DFT results

rutile TiO2 ((111) film at +0.5% biaxial strain, space group C2, the ideal rutile cell's axes a ≤ b, single domain at 0 K and fixed strain) was studied in DFT (PBEsol) (remark: the same calculation in r2SCAN+rVV10 missed its lab check; its symmetry isn't settled; undoped rutile TiO2 comes out much too soft), where its permittivity between fields of ±1 MV/cm (normal to the film) equals 349, its polarization induced by 1 MV/cm (normal to the film) equals 30.85 μC/cm² and its energy density stored at 1 MV/cm (normal to the film) equals 10.79 J/cm³.